Calculated properties

Within r²SCAN+rVV10, Nb3Te(100) on germanium selenide (001) (remark: this method failed a lab check: work of separation) is found to have a work of interfacial separation of 2.58 J/m2. Within r²SCAN+rVV10, strontium tungstate (112) on triclinic HZO(001) [baddeleyite (001)] is found to have a work of interfacial separation of 1.56 J/m2, a smallest cross-interface atomic separation of 2.02 angstrom and a dipole potential step across the interface of -0.217 eV.